Calculated properties

r²SCAN with half a core hole gives an O atom (of a hydroxyl; neighbours Ga at 1.90 Å (which has 4 O), Ga at 2.05 Å (5 O); H at 0.984 Å; 0.98 Å from the defect) at interstitial H (charge +1; as a hydroxyl; nearest metals Ga at 2.4 Å, Ga at 2.4 Å, Ga at 2.8 Å, Zn at 3.0 Å and Ga at 3.1 Å) in In-Ga-Zn oxide (amorphous, 1:4:1 metal atomic ratio) (1 eV broadening, energy scale calibrated to ZnO's measured peak) (remark: not checked against measurements; a learned potential made the glass) a peak photoabsorption cross section in the single-peaked O K-edge spectrum of 1.57 Mb.

r²SCAN+rVV10//rev-vdW-DF2 gives the reaction Ru(C6H6)(chd)* → Ru(chd)* + C6H6* on Al-terminated RuAl(100) precovered with 22.3 Ru per nm² (1.61 nm² cell, chd: 1,3-cyclohexadiene) (remark: the same calculation in rev-vdW-DF2 missed its lab check on clean surfaces' barriers; the surface itself rearranges; may include the slab's own magnetism; an adsorbate's ring lies on the surface, and has nearly left its metal; it may split as it lands; the saddle has no imaginary mode on a rigid slab; the program warned about an electronic state; the search may have missed a lower arrangement of the layer; an earlier saddle may be higher) a transition-state energy relative to the adsorbed reactant of 0.25 eV.

PBEsol gives Zr migration along the Σ5 (210)[001] symmetric tilt grain boundary in fcc Rh (remark: the same calculation in r2SCAN missed its lab check) a solute segregation energy from the preferred site in bulk rhodium (negative for binding) of -0.73 eV.

RPBE//r²SCAN+rVV10 gives the reaction Mg* + 2 F* + 2 PEt3(g) → Mg vacancy + MgF2(PEt3)2(g) at a top Mg atom (originally bonded to 5 F) on MgF$_{2}$ surface with (110) orientation (1.58 nm² cell) (remark: not checked against measurements) an overall ΔE per removed atom of 2.99 eV.

HISS gives N on O's site near the interface of SiO2 on the polar faces of Al0.25Ga0.75N (1.1 Å into the amorphous SiO2 from interface 1, the metal face, (0001), of Al0.25Ga0.75N against SiO2, at a site bonded to 1 Al + 1 Si) (remark: one site in one model; the same calculation in HSE06 missed its lab check) a thermodynamic charge-state transition energy (+3/+2) from the valence band top of Al$_{0.25}$Ga$_{0.75}$N of 0.05 eV, a thermodynamic charge-state transition energy (+2/+1) from the valence band top of Al$_{0.25}$Ga$_{0.75}$N of 1.07 eV, a thermodynamic charge-state transition energy (+1/0) from the valence band top of Al$_{0.25}$Ga$_{0.75}$N of 1.92 eV and a thermodynamic charge-state transition energy (0/-1) from the valence band top of Al$_{0.25}$Ga$_{0.75}$N of 3.20 eV.

B2GP-PLYP-D3(BJ)//ωB97X-D3(BJ) gives the gas-phase dissociative ionization e⁻ + YH(OiPr)2 → Y(OiPr)2 + H⁺ + 2 e⁻ (remark: not checked against measurements) a thermochemical threshold E$_{th}$(0 K) of 16.37 eV.

rev-vdW-DF2 with HSE06 band edges gives a Mg atom occupying an Al lattice site (Mg$_{\mathrm{Al}}$) in ordered Ga$_{0.875}$Al$_{0.125}$As (F$\bar{4}$3m, #216) (an ordered alloy, with the pure elements as reservoirs) (remark: not checked against measurements) a ΔH$_{f}$ (E$_{F}$ = E$_{VBM}$ + E$_{g}$/2) of 0.38 eV and a most stable charge state with the Fermi level at midgap of -1 e.

transition-state theory with Eckart tunneling on r²SCAN-D4//ωB97X-D3(BJ) gives the gas-phase reaction MoO2(acac)2 + C6H5OH → MoO(OC6H5)(acac)2(OH) (second reactant: a molecular model of a phenolic hydroxyl; surface modeled: an oxidised carbon mask, or a resist; acac: acetylacetonate) (remark: not checked against measurements) a common logarithm of the high-pressure limiting rate coefficient in cm³ molecule⁻¹ s⁻¹ at 100 °C of -25.4, a common logarithm of the high-pressure limiting rate coefficient in cm³ molecule⁻¹ s⁻¹ at 200 °C of -23.7, a common logarithm of the high-pressure limiting rate coefficient in cm³ molecule⁻¹ s⁻¹ at 300 °C of -22.5 and a common logarithm of the high-pressure limiting rate coefficient in cm³ molecule⁻¹ s⁻¹ at 400 °C of -21.7.

HSE06+D3(BJ)//r²SCAN+rVV10 predicts that In_4 on Si(111):CH$_{3}$, one CH$_{3}$ per outermost Si atom (unreacted with the surface) (remark: the same calculation in r2SCAN+rVV10 missed its lab check) has an E$_{upright}$/heaped − E$_{flat}$ of 0.33 eV.

harmonic transition-state theory on r²SCAN+rVV10//rev-vdW-DF2 gives the reaction Cu(Me-amd)* → Cu* + Me-amd* on Al/Cu-terminated θ-CuAl2(101) (Me-amd: N,N'-dimethylacetamidinate) (remark: the same calculation in rev-vdW-DF2 missed its lab check on barriers) a lg(k$_{fwd}$/s⁻¹) at 200 °C of 6.6, a lg(k$_{fwd}$/s⁻¹) at 300 °C of 7.6, a lg(k$_{fwd}$/s⁻¹) at 400 °C of 8.3, a log10(k$_{rev}$/s⁻¹) at 300 °C, per site at unit coverages of 10.4 and a log10 of the reaction probability per incident gas molecule at 300 °C of 0.0.

HSE06 + one-dimensional multiphonon theory gives P on Si's site next to interstitial O in β-Si3N4 (P63/m) (net spin 1 μB at charge 0 and 0 μB at charge -1) (remark: it has rearranged away from the named sites; other routes probably dominate; near or past the s-wave limit, so it only shows fast capture; such values missed their lab check badly, and real capture can be far faster) a direct multiphonon hole capture cross-section at 150 K, charge state -1 of 1.6e-14 cm².

HSE06 gives Ga on Sn's site next to Sb on Sn's site in rutile SnO2 (P42/mnm) (in its lowest form at each charge) (remark: not checked against measurements) a ΔE^f (q = 0, hydrostatic, ΔV/V$_{0}$ = -1.5%) of -145 meV, a ΔE^f (q = 0, hydrostatic, ΔV/V$_{0}$ = +1.5%) of 135 meV, an E$_{form}$(ε$_{biax}$ = -2%) − E$_{form}$(ε$_{biax}$ = 0), (001) plane, q = 0 of -202 meV, an E$_{form}$(ε$_{biax}$ = +2%) − E$_{form}$(ε$_{biax}$ = 0), (001) plane, q = 0 of 137 meV, a ΔE$_{f}$ (q = 0) at -1% strain under uniaxial stress along [100] of -18 meV and a ΔE$_{f}$ (q = 0) at +1% strain under uniaxial stress along [100] of 18 meV.

LAK on r²SCAN geometries predicts that an O atom (bonded to 3 In and 1 Zn; 3.60 Å from the defect) at interstitial H (charge -1; as H on metal; nearest metals Zn at 1.7 Å, Zn at 1.7 Å, In at 3.2 Å, In at 3.2 Å and Zn at 3.5 Å) in amorphous In-Ga-Zn oxide (In:Ga:Zn = 2:1:2) (remark: such values missed their lab check; a learned potential made the glass; usually not the lowest form at this charge) has a ¹⁷O C_Q of -2.34 MHz.

r²SCAN ΔSCF on r²SCAN+rVV10 geometries gives a Ru atom (bonded to 4 O, and to O of the surface) of intact adsorbed RuO4 on HfO$_{2}$(001) (monoclinic, clean surface) (coverage 0.95 per nm²) (remark: not checked against measurements; the surface is metastable, as it has a lower form; a bond of the surface opens; less sure for a transition metal in a compound) an initial-state contribution to the Ru 3d5/2 core-level shift relative to Ru bonded to 4 O in gas-phase RuO$_{4}$ of -1.94 eV.

G0W0@ωB97X-D3(BJ)//ωB97X-D3(BJ) gives gaseous SiMe2(OSiH3) (name: dimethyl(siloxo)silicon) (remark: not checked against measurements) a BE of occupied level 7 (levels counted from the highest, degeneracies grouped) of 13.3 eV, a BE of occupied level 8 (levels counted from the highest, degeneracies grouped) of 13.6 eV, a BE of occupied level 9 (levels counted from the highest, degeneracies grouped) of 13.8 eV, a BE of occupied level 10 (levels counted from the highest, degeneracies grouped) of 14.1 eV, a BE of occupied level 11 (levels counted from the highest, degeneracies grouped) of 14.5 eV and a BE of occupied level 12 (levels counted from the highest, degeneracies grouped) of 14.7 eV.

rev-vdW-DF2 predicts that an ordered monolayer of the phosphonic acid C6H7O3P (R-PO(OH)2 → RPO3* + H2, R = phenyl) on clean Pt(111) (4.28 molecules per nm², 2 per cell) (remark: this kind of calculation missed its lab check; such changes were mostly too negative) has a Φ$_{coated}$ − Φ$_{uncoated}$ of -1.81 eV.

r²SCAN+rVV10 on rev-vdW-DF2 geometries predicts that an ordered monolayer of the thiol C6HF5S (R-SH → RS* + ½ H2, R = pentafluorophenyl) on clean Cu(100) (3.16 molecules per nm², 2 per cell) (remark: not checked against measurements; without the metal adatoms that real thiolates bind) has a per-molecule reaction energy ΔE$_{r}$ (from the uncoated surface and gaseous reactant, ΔE$_{r}$ < 0 favorable) of -2.09 eV.

LAK on r²SCAN geometries gives an In atom (bonded to 5 O; to 6 O without the defect; 2.45 Å from the defect) at an O vacancy (charge 0; the missing O was bonded to 3 In and 1 Zn; nearest metals In at 2.0 Å, In at 2.1 Å, In at 2.5 Å, Zn at 2.8 Å and In at 3.0 Å) in amorphous indium zinc oxide with an atomic In:Zn ratio of 2:1 (remark: such values missed their lab check, which had only other elements; a learned potential made the glass; it may ionize in a larger cell) a ¹¹⁵In quadrupolar coupling constant C_Q of 164 MHz.

HSE06 gives a pair made of a C atom occupying a B lattice site and an O atom occupying a N lattice site (C$_{\mathrm{B}}$–O$_{\mathrm{N}}$) in zinc-blende boron nitride (charge -1, spin 1/2, about Cs symmetry, nucleus: N with 3 B at 1.48 to 1.49 Å, 2.32 Å from the atom with the most spin) a nitrogen-14 hyperfine interaction tensor eigenvalue closest to zero of 27.3 MHz, a ¹⁴N HFC principal value A$_{ii}$ (second largest in magnitude) of 27.3 MHz, a largest-magnitude principal value of the ¹⁴N hyperfine tensor of 41.0 MHz and a core-polarization contribution to the ¹⁴N isotropic hyperfine coupling constant of -3.88 MHz.

HSE06-D3(BJ)//r²SCAN+rVV10 predicts that the etch step (*O)2SiF2 + HF(g) + NH3(g) → (*O)SiF3 + *OH + NH3(g) (HF breaking the Si-O back bond, with NH3 as the proton's relay) on amorphous SiO2 with 4.1 OH per nm² (at a site where one Si atom starts bonded to F at 1.58, F at 1.58, O at 1.59, O at 1.61 Å, 1.45 nm² cell) (remark: not checked against measurements; a proton is already shared or passed in the adsorbed state; one patch of a glass that a learned potential made; one site of one small amorphous model; the reference surface relaxed to a lower form; the surface is metastable, as it has a lower form) has a coadsorption energy of the two molecules before reaction (negative = bound) of -1.54 eV.

r²SCAN+rVV10 on r²SCAN geometries predicts that an extra La atom in amorphous In2O3 (charge +3, mean over cells) (remark: not checked against measurements; a learned potential made the glass; a lower path may be missing) has a barrier to diffuse 10 Å from its lowest-energy site of 3.97 eV.

r²SCAN+rVV10 gives the band of the skeletal bend at N bonded to two C and Hf (mixed with the skeletal bend at Hf bonded to three N and Si; torsion of CH3 bonded to N; 2 modes per cell) at the reacting site after the step Si-H* + Hf(NMe2)4 → Si-Hf(NMe2)3* + HNMe2 on hydrogen-terminated Si-face 4H-SiC(0001) surface (one H on each surface Si) (1.0 nm² cell) (remark: not checked against measurements; the product may have lower forms; less sure, as it couples to atoms that were held) an out-of-plane IR intensity per cell of 0.0 km/mol.

ωB97M-V/SMD//B3LYP-D4 gives Si–N bond cleavage in Si(OH)$_{2}$F-NHSiH$_{3}$ (a silicon nitride cluster model) by HF$_{2}$⁻ with NH$_{4}$⁺ in aqueous solution (3 further explicit waters, etchant at 1 mol/L, its parts already together, associative path) (remark: this method missed its lab check) an electronic complexation energy (reactant complex minus separated reactants) of -42.6 kJ mol⁻¹, an electronic energy of the Si–F bond-forming first transition state with respect to the separated reactants of -35.5 kJ mol⁻¹, an E$_{el}$(INT1, adduct) − E$_{el}$(separated reactants) of -63.5 kJ mol⁻¹, an electronic energy change from the isolated reactants to transition state 2 (hydrogen transfer) of -48.6 kJ mol⁻¹, a ΔE$_{elec}$ of INT2 (adduct) vs. separated reactants of -83.8 kJ mol⁻¹ and an electronic energy ΔE of the third TS (rupture of the Si–N bond) measured from the isolated reactants of -76.3 kJ mol⁻¹.

transition-state theory with Eckart tunneling on ωB97M-V//ωB97X-D3(BJ) predicts that the metathesis reaction SiF$_{3}$CH$_{2}$CH$_{3}$ + Zn(C$_{2}$H$_{5}$)$_{2}$ → SiF$_{2}$(CH$_{2}$CH$_{3}$)$_{2}$ + Zn(C$_{2}$H$_{5}$)F in the gas phase (remark: not checked against measurements) has a log10(k$_{∞}$/k$_{coll}$) at 100 °C of -20.6, a log10(k$_{∞}$/k$_{coll}$) at 200 °C of -17.6, a log10(k$_{∞}$/k$_{coll}$) at 300 °C of -15.7 and a log10(k$_{∞}$/k$_{coll}$) at 400 °C of -14.3.

HSE06 on r²SCAN geometries predicts that a Ga atom (bonded to 4 O; 3.91 Å from the defect) at interstitial H (charge -1; as H on metal; nearest metals In at 1.8 Å, In at 1.9 Å, Ga at 2.9 Å, Ga at 3.0 Å and Ga at 3.1 Å) in In-Ga-Zn oxide (amorphous, 3:2:1 metal atomic ratio) (remark: such values missed their lab check; a learned potential made the glass; usually not the lowest form at this charge; includes a lasting rearrangement of the glass) has a gallium-71 quadrupolar coupling C_Q of 33.2 MHz.

G0W0@ωB97X-D3(BJ)//ωB97X-D3(BJ) gives gaseous LaCp3 (name: tris(cyclopentadienyl)lanthanum) (remark: not checked against measurements) a BE of occupied level 1 (levels counted from the highest, degeneracies grouped) of 7.5 eV, a BE of occupied level 2 (levels counted from the highest, degeneracies grouped) of 8.2 eV, a BE of occupied level 3 (levels counted from the highest, degeneracies grouped) of 8.7 eV, a BE of occupied level 4 (levels counted from the highest, degeneracies grouped) of 12.1 eV, a BE of occupied level 5 (levels counted from the highest, degeneracies grouped) of 12.8 eV and a BE of occupied level 6 (levels counted from the highest, degeneracies grouped) of 13.0 eV.

LAK with a full core hole on r²SCAN geometries predicts that an O atom (of a hydroxyl; neighbours Ga at 1.88 Å (which has 4 O), Ga at 1.96 Å (6 O); H at 0.978 Å; 0.98 Å from the defect) at interstitial H (charge +1; as a hydroxyl; nearest metals Ga at 2.4 Å, Ga at 2.5 Å, Ga at 2.5 Å, Ga at 2.6 Å and Ga at 3.0 Å) in Ga$_{2}$O$_{3}$ in the amorphous state (1 eV broadening, energy scale calibrated to ZnO's measured peak) (remark: such values missed their lab check; a learned potential made the glass) has an onset energy of the oxygen K-edge NEXAFS spectrum at the 0.25 Mb level of 534.47 eV, a normalized first moment of the O K-edge XAS spectrum over 528–548 eV of 539.86 eV, an energy of the 1st of 2 peaks in the oxygen K-edge X-ray absorption spectrum of 536.7 eV and an O K-edge NEXAFS peak energy (2nd peak out of 2) of 540.8 eV.

HSE06 predicts that a pair made of a Ca atom occupying an Al lattice site and a Cl atom occupying an O lattice site (Ca$_{\mathrm{Al}}$–Cl$_{\mathrm{O}}$) in α-alumina (in its lowest form at each charge) (remark: the supercell may bias an open shell's anisotropy; not checked against measurements) has a formation energy relative to the unstrained crystal at -1.5% hydrostatic volume strain, charge +1, Fermi energy at the valence band edge of 554 meV, a formation energy relative to the unstrained crystal at +1.5% hydrostatic volume strain, charge +1, Fermi energy at the valence band edge of -546 meV, a change in defect formation energy at -2% biaxial strain in the (001) plane for charge state +1, with the Fermi level at the VBM of 1316 meV, a change in defect formation energy at +2% biaxial strain in the (001) plane for charge state +1, with the Fermi level at the VBM of -1071 meV, a change in defect formation energy at -1% strain under uniaxial stress along [100] for charge state +1, most favorable orientation, Fermi level at the VBM of 178 meV and a change in defect formation energy at +1% strain under uniaxial stress along [100] for charge state +1, most favorable orientation, Fermi level at the VBM of -230 meV.

DLPNO-CCSD(T)/CBS//B3LYP-D4 plus ωB97M-V/SMD solvation predicts that acid hydrolysis of the Ge–N bond by aqueous H$_{3}$O⁺ in the GeF$_{3}$-NH$_{2}$ cluster model of an oxidized germanium nitride surface (3 further explicit waters, etchant at 1 mol/L, associative path) (remark: this method missed its lab check) has a relative Gibbs energy of transition state 4 with respect to the separated reactants, Ge-N bond breaking and 2 H transfers, at 25 °C of 55.4 kJ mol⁻¹ and a Gibbs free energy of the product complex relative to the separated reactants at 25 °C of -42.8 kJ mol⁻¹.

dielectric-dependent range-separated hybrid r²SCAN predicts that interstitial Re inside the layer in free-standing monolayer 2H-WSe2 (remark: its charges may be different centres; a charge is only barely stable) has a stable charge state at midgap Fermi level of 0.00 e, a maximum stable defect charge q$_{max}$ of 2 e and a minimum stable defect charge q$_{min}$ of -1 e.

optB88-vdW on rev-vdW-DF2 geometries gives an ordered monolayer of the thiol C11H24OS (R-SH → RS* + ½ H2, R = 11-hydroxyundecyl) on bare Ni(111) (4.81 molecules per nm², 1 per cell) (remark: not checked against measurements) a per-molecule reaction energy ΔE$_{r}$ (from the uncoated surface and gaseous reactant, ΔE$_{r}$ < 0 favorable) of -2.93 eV.

harmonic transition-state theory on optB88-vdW//rev-vdW-DF2 predicts that the reaction MoO2I2* → MoO2I* + I* on Mo(321) precovered with 12.6 NH per nm² (1.11 nm² cell) (remark: the same calculation in rev-vdW-DF2 missed its lab check on clean surfaces' barriers; it may split as it lands; may be too fast, as any rise to the separated fragments isn't counted) has a lg(k$_{fwd}$/s⁻¹) at 200 °C of 8.4, a lg(k$_{fwd}$/s⁻¹) at 300 °C of 9.2 and a lg(k$_{fwd}$/s⁻¹) at 400 °C of 9.7.